Computed values

PBE+U predicts that Cu2ScAlO4 (C2/m, No. 12) (remark: doubtful) has a hole conductivity effective mass (directional harmonic mean) of 3.958 m₀. rev-vdW-DF2 gives a 2D form of NbMoS3Se (+1.5% uniaxial strain along the shortest lattice vector) (remark: doubtful) a workfunction of 6.19 eV.